We ran rev-vdW-DF2 on the band of the bend of CH bonded to two C and Hf (the 2nd highest in wavenumber of 6 such; one mode per cell) at the reacting site after the step O-H* + (O)2Hf(C5H5)(NMe2)* → (O)3Hf(C5H5)* + HNMe2 (earlier: HfCp(NMe2)3 binds at O-H and loses NMe2 as HNMe2, then the grafted group loses NMe2 as HNMe2 to another O-H) on amorphous SiO2 with 4.1 OH per nm² (1.5 nm² cell) (remark: not checked against measurements; one small patch, and a learned potential made the glass; the product may have lower forms) and found that its infrared intensity (per cell, field normal to the surface) is 0.1 km/mol.